DFT results

Within harmonic transition-state theory on optB88-vdW//rev-vdW-DF2, the reaction CH2C(C)O* + O* → CHC(C)O* + OH* on Mo(321) (remark: the same calculation in rev-vdW-DF2 missed its lab check on barriers) is found to have a log10(kf/s⁻¹) at 200 °C, per site at unit coverages of -1.0, a log10(kf/s⁻¹) at 300 °C, per site at unit coverages of 1.4, a log10(kf/s⁻¹) at 400 °C, per site at unit coverages of 3.1 and a log10 kb (s⁻¹ per site, unit coverages) at 300 °C of 4.5.
Within PBEsol ΔSCF on r²SCAN+rVV10 geometries, an In atom (bonded to 3 N of the surface) of reacted InMe3 (split into In (on N) and 3 × CH3 (on Si)) on clean β-Si₃N₄(0001) surface (0.67 nm⁻² coverage) (remark: its lab check passed, but had no case like this; the surface is metastable, as it has a lower form; its calibration, in a metal, may not carry over; other products may be lower) is found to have an In 3d5/2 binding energy (referenced to the vacuum level of the adsorbate-free surface, calibrated to one measured line) of 450.93 eV.
The reaction HfCl4 → HfCl3* + Cl* at a full inhibitor layer of trimethoxy(propyl)silane (bound by Si(nPr)(OMe)3 → SiC5H13O2* + CH2O* + ½ H2; 2.0 per nm²) on bare W(110) slab (1.48 nm² surface unit cell) was studied in rev-vdW-DF2//r²SCAN+rVV10 (remark: not checked against measurements; the inhibitors move aside, over an unknown barrier), where its E(adsorbed products) − E(separated reactants) equals -1.15 eV.
The B_Si-Hᵢ complex in 4H-CSi (4H polytype, charge 0, on the Si site with 4 C at 1.89 to 1.90 Å, atom: B with 3 C at 1.65 Å, part of the defect) was studied in HSE06 ΔSCF on r²SCAN geometries (remark: such values missed their lab check, which had only other elements), where its ΔEB(B 1s) relative to B_Si (q = -1) equals 1.18 eV.
the gas-phase silylation Ga(CH3)3 + SiHCl3 → Ga(SiCl3)(CH3)2 + CH4 was studied in ωB97X-D3(BJ), where its entropy of reaction at 298 K and 1 bar equals -10.3 J/(mol K) and its ΔZPE of reaction equals 3.6 kJ mol⁻¹.
Within r²SCAN + Boltzmann transport with a constant relaxation time, Rb2Zn5Sb4 in Cmcm (r2SCAN structure, axes b < a < c) (remark: this method missed its lab check on Hall coefficients for a constant mean free path; without dispersion, so weakly bound layers or chains may lie too far apart; its Fermi surface is small, so slight doping could change this greatly; it has a gap, or nearly one, in some functional, so may be no metal; a component's sign depends on the scattering that is assumed; so anisotropic that a polycrystal's value can lie far from the mean) is found to have a low-field Hall coefficient R0 for H ∥ a at T = 295 K of -1650 ×10⁻¹⁰ m³/C, an ordinary RH (B ∥ b, B → 0, 295 K) of -1210 ×10⁻¹⁰ m³/C, a low-field ordinary Hall coefficient RH at 295 K for B ∥ c of -1060 ×10⁻¹⁰ m³/C and an ordinary Hall coefficient R0 in the weak-field limit at 295 K, averaged over directions (negative for electron-like carriers) of -1310 ×10⁻¹⁰ m³/C.
Within r²SCAN+rVV10, a free-standing (01-11) film of 6 cation layers cut from hexagonal (P-3m1) La2O3 (indexed with a = 3.9 Å, b = 3.9 Å, c = 6.1 Å, no adsorbates) (remark: this method missed its lab check) is found to have a deviation of the cation interplanar spacing d_1,2 from its bulk value (planes indexed from the surface, averaged over the two film surfaces) of -1.6 %, a deviation of the cation interplanar spacing d_2,3 from its bulk value (planes indexed from the surface, averaged over the two film surfaces) of 0.7 % and a deviation of the cation interplanar spacing d_3,4 from its bulk value (planes indexed from the surface, averaged over the two film surfaces) of -0.4 %.
H-for-O substitution in the Mo(110)/a-Al₂O₃/Mo(110) stack (excess O: 6.2 nm⁻²) (in a-Al₂O₃, 9.1 Å from the outermost atomic plane of the electrode at interface 1, coordinated by 3 Al, 8.9×10¹³ cm⁻²) was studied in DFT-r2SCAN (remark: one site in one model; includes a wider rearrangement of the stack; a lone defect's would differ; not checked against measurements), where its defect formation energy at the electrode Fermi level, referenced to H₂ and O₂ molecules equals 6.17 eV.
Within rev-vdW-DF2, CH3CH(CH3)CH3 adsorbed on Al-terminated Al3Ta(110) is found to have a d(C–C) in the adsorbate of 1.53 angstrom.
TiCl4 adsorbed on pristine (100) surface of TiN (1.16 nm² slab cell, gas phase at 10 Pa) was studied in transition-state theory on r²SCAN+rVV10 (remark: not checked against measurements), where its log10 θeq of the intact molecule at 250 °C, neglecting reactions equals 0.0.
Within DFT-r2SCAN, a Zn atom (bonded to 4 O; to 3 O without the defect; 2.38 Å from the defect) at interstitial H (charge -1; as a hydroxyl; nearest metals Zn at 2.4 Å, Zn at 2.5 Å, Zn at 2.6 Å, In at 3.1 Å and Ga at 3.3 Å) in low-density a-InGaZnO₄ (ρ = 5.24 g/cm³) (remark: not checked against measurements; a learned potential made the glass; metals trap two of the electrons, and in HSE06 such forms are almost never as stable as charge +1; includes a lasting rearrangement of the glass; without the cell's charged background, about 0.2 eV higher per unit of positive charge; with the core hole its sign may differ) is found to have a Zn 1s binding energy shift without final-state effects, relative to the Zn average in the defect-free film of -0.28 eV and an initial-state contribution to the Zn 1s binding energy shift, referenced to the same atom with no defect present of -0.73 eV.
the aqueous cleavage of the Si-O bond of Si(CH=CH2)(OH)2-OSiH3 (a cluster model of a low-k film or a silane's monolayer) by F⁻ (3 further explicit waters, etchant at 1 mol/L, associative path) was studied in r²SCAN-D4/SMD//B3LYP-D4 (remark: this method missed its lab check), where its Gibbs free energy barrier at 25 °C (largest rise from the reactants or any preceding minimum) equals 50.4 kJ mol⁻¹ and its decadic logarithm of the Eyring–Polanyi rate per bond in s⁻¹ at 25 °C with etchant at 1 mol dm⁻³ equals 4.0.
Within HSE06 ΔSCF on r²SCAN+rVV10 geometries, a C atom (in C9H24HfN3; bonded to 3 H and N; one of 3 alike) of the adsorbed product of the step O-H* + Hf(NEtMe)4 → O-Hf(NEtMe)3* + HNEtMe on OH-terminated m-HfO₂(001) (7.6 bridging OH nm⁻²) (0.95 nm⁻² coverage) (remark: not checked against measurements; the product may have lower forms) is found to have a change in C 1s binding energy from its value for C bonded to 3 H and one N in tetrakis(ethylmethylamido)hafnium(IV) vapour of -0.60 eV.
iodine transfer from adsorbed Ta(NH₃)I₅ to the N-terminated ε-TaN(101̄1) surface to form adsorbed Ta(NH₃)I₄ was studied in harmonic transition-state theory on optB88-vdW//rev-vdW-DF2 (remark: the same calculation in rev-vdW-DF2 missed its lab check on barriers), where its log10 of the rate constant of the forward reaction in s⁻¹ at 200 °C equals 12.0, its log10 of the rate constant of the forward reaction in s⁻¹ at 300 °C equals 12.0, its log10 of the rate constant of the forward reaction in s⁻¹ at 400 °C equals 12.1 and its log10 kb (s⁻¹ per site, unit coverages) at 300 °C equals -17.4.
Al on Hf's site in a stack of amorphous HfO₂ between Ru(0001) electrodes (at interface 1, 2.6 Å away from the last atomic plane of the electrode, bonded to 5×O and 3×Ru, 10.5×10¹³ cm⁻²) was studied in DFT-PBEsol (remark: one site in one model; includes another atom's leaving its site; includes a wider rearrangement of the stack; not checked against measurements), where its formation energy with EF pinned to the electrode's Fermi level, against fcc Al and hcp Hf equals 1.45 eV.
Within RPBE ΔSCF on r²SCAN+rVV10 geometries, a C atom (bonded to H and 2 N; C-N 1.32 to 1.34 Å) of gaseous 1,2,4-triazole (in the isolated-molecule limit) is found to have an EB(C 1s) (E_vac = 0, calibrated to one experimental line) of 292.59 eV and a XPS chemical shift of C 1s vs. C bonded to 4 H in CH₄(g) of 1.75 eV.
Within HSE06 on r²SCAN geometries, the APB on (110) in AsGa in F4̄3m (laterally shifted from the ideal geometry, 3% out-of-plane compression, constant-stress work term included) (remark: not checked against measurements) is found to have a planar fault energy of 517 mJ/m².
Within HSE06 on r²SCAN geometries, a Ga atom (bonded to 5 O at 1.87 to 1.98 Å) in amorphous In-Ga-Zn oxide (In:Ga:Zn = 2:2:1) (defect-free, quenched sample 8) (remark: such values missed their lab check; a learned potential made the glass) is found to have a ⁷¹Ga NMR quadrupolar coupling parameter C_Q of 6.1 MHz.
Within rev-vdW-DF2//r²SCAN+rVV10, Ta(NMe2)5 adsorbed on bare α-quartz SiO2(0001), closed by siloxane bridges (coverage 0.70 per nm², intact) (remark: not checked against measurements) is found to have an energy of adsorption, negative when adsorption is favorable of -0.58 eV.
The reaction O-H* + HfCl4 → O-HfCl3* + HCl at a full inhibitor layer of ethanol (bound by EtOH + OH* → C2H5O* + H2O; 4.5 per nm²), less one molecule per cell, on hydroxylated m-ZrO₂(1̄11) surface (4.5 bridging OH/nm²) (1.33 nm² surface unit cell) was studied in HSE06-D3(BJ)//r²SCAN+rVV10 (remark: not checked against measurements; from a constrained structure, not a true saddle; the true top may be higher), where its ΔE‡ relative to the separated reactants equals -2.67 eV, its reaction barrier from the adsorbed state equals 0.54 eV and its increase in TS energy caused by the inhibitor, relative to the uninhibited surface, each at its best site equals 0.14 eV.
V,N-codoped t-HfO₂ (P42/nmc) with 3.12% V on the cation sublattice and 1.56% N on the anion sublattice (zero external stress, random alloy modelled by one Hf₃₁VO₆₃N SQS) was studied in r²SCAN+rVV10 (remark: the tetragonal cell is distorted, and is tetragonal only on average), where its ECN of V equals 3.9, its average first-shell bond length of V equals 1.771 angstrom, its ECN of Hf equals 6.6, its average first-shell bond length of Hf equals 2.129 angstrom, its ECN of O equals 3.2 and its average first-shell bond length of O equals 2.118 angstrom.
polar orthorhombic (Pca21) HfO2 with Y on 12.5% of the cation sites, Ge on 6.25% of the cation sites and compensating vacancies on 3.12% of the O sites (stress-free, one quasi-random Hf26Y4Ge2O62 cell) was studied in r²SCAN+rVV10 (remark: not checked against measurements), where its unit-cell parameter a equals 5.230 angstrom, its b lattice parameter equals 5.064 angstrom and its unit-cell parameter c equals 5.093 angstrom.
Within HSE06 on r²SCAN geometries, a recoiling Al atom in Al2O3 (corundum structure, bonded to 6 O, 190-atom cell at 0 K, kicked along [0.57 0.43 -1 -0.31], 3° from pointing at a bonded neighbour, on a line that passes 0.1 Å from the O atom 1.9 Å ahead, one trajectory after a recoil of 39.1 eV) (remark: not checked against measurements) is found to have an excess energy of the relaxed damaged cell over the undamaged cell of 11.22 eV.
Within RPBE, Ir_2/RuO₂(110) (clean surface) (most stable configuration found, no reaction with the surface) (remark: the same calculation in r2SCAN+rVV10 missed its lab check; rests on an intact structure that is metastable against reacting with the surface; the slab's magnetism may be an artefact) is found to have an energy gain per atom on clustering of isolated adatoms (positive if clustering is favorable) of 0.48 eV, a ΔE for detaching one adatom to infinite separation on the surface of 0.95 eV, an energy per metal atom referenced to the bulk phase of the metal of 2.43 eV and a cohesive energy per atom of the adsorbed cluster, including its bonding to the surface, vs. free atoms (positive = bound) of 4.10 eV.
Ti(CH3CH(CH2)O) adsorbed on Si/Ti-terminated C54-TiSi2(131) (axes a < b < c) was studied in rev-vdW-DF2 (remark: this method missed its lab check), where its reaction energy to form it from solid titanium and gaseous CH₄, H₂O and H₂ equals 0.44 eV.
Within r²SCAN+rVV10, a Ta_Al center in AlSb (remark: the spin is unsure) is found to have a number of singly occupied orbitals in the +2 charge state of 0.0, a number of singly occupied orbitals in the +1 charge state of 1, a number of singly occupied orbitals in the 0 charge state of 2, a number of singly occupied orbitals in the -1 charge state of 3, a number of singly occupied orbitals in the -2 charge state of 2 and an on-site magnetic moment of Ta in the +1 charge state, integrated over the PAW sphere of 0.70 Bohr magnetons.
An In_C center in cubic diamond (C) (net charge -1 per defect, number density 1 x 10^20/cm^3, scattering by free charge carriers excluded) was studied in HSE06 (partly with r²SCAN force constants) + T-matrix and Boltzmann transport (remark: the same calculation in r2SCAN missed its lab check on dopants that give free carriers; from a small supercell, whose images affect the defect strongly), where its reduction in lattice thermal conductivity at 300 K equals 81 % and its defect contribution to the thermal resistivity at 300 K equals 1.6 m K/kW.
Within ωB97M-V with measured sublimation enthalpies and rev-vdW-DF2's formation energy of the solid, the reaction 1/2 [NiCl2]2(g) + 5/2 SiH3N(CH3)2(g) → NiSi2(s) + 1/2 SiCl4(g) + 5/2 HN(CH3)2(g) + 5/2 H2(g) (remark: this method missed its lab check) is found to have a ΔH_rxn(298 K) of -2.67 eV.
Within HSE06 ΔSCF on r²SCAN+rVV10 geometries, a C atom (in C4H12HfN2; bonded to 3 H and N; C-N 1.47 Å; one of 3 alike) of the adsorbed product of the step Hf(NMe2)3* → Hf(NMe2)2* + NMe2* (earlier: Hf(NMe2)4 dissociates at its bond to NMe2) on bare w-ZnO(101̄0) (0.75 nm⁻² coverage) (remark: its lab check passed, but had no case like this; the product may have lower forms) is found to have a C 1s binding energy (referenced to the vacuum level of the adsorbate-free surface, calibrated to one measured line) of 290.70 eV.
Within transition-state theory on HSE06-D3(BJ)//r²SCAN+rVV10 with a CCSD(T) cluster correction, the reaction CH3(g) + H* → CH4(g) (abstraction by a radical) at a surface Si atom on H-terminated Si(110) (1.25 nm² surface cell) (remark: r2SCAN+rVV10 missed its lab check on barriers) is found to have a log10 of the reaction rate per free site (s⁻¹) from the gas phase at 1 Torr and 400 °C of 3.1, a log10 of the reaction rate per free site (s⁻¹) from the gas phase at 1 Torr and 600 °C of 3.5, a log10 of the reaction rate per free site (s⁻¹) from the gas phase at 1 Torr and 800 °C of 3.7 and a log10 of the reaction rate per free site (s⁻¹) from the gas phase at 1 Torr and 1000 °C of 3.9.
Within DFT-HSE06, a Ta_Bi center in BiSbTe₃ in P2/m (ordered alloy) (remark: an unsure finite-size correction; a charge may not be stable; this method missed its lab check on levels) is found to have a 0–0 transition energy for hole capture starting from charge state +1 of 0.40 eV, a relaxation energy for hole capture in charge state +1 of 0.11 eV, a peak emission energy Eem for hole capture at charge +1 (if radiative) of 0.29 eV and an emission linewidth at 300 K for hole capture by the +1 charge state of 0.18 eV.
Within DFT-r2SCAN, the Lomer dislocation in Ge in Fd3̄m (Burgers vector 1/2⟨110⟩, line along ⟨110⟩, glide plane (001), core structure: 5/7 ring, dipole array with cores 20 Å apart) (remark: the same calculation in HSE06 missed its lab check; the cell has little or no gap, so it may not be converged; the crystal between the cell's cores is strongly sheared; bands overlap or are partly filled) is found to have a HOMO position above bulk Ev, bulk bandgap 0.34 eV of 0.09 eV and an E_LUMO − E_VBM(bulk) (bulk Eg = 0.34 eV) of 0.07 eV.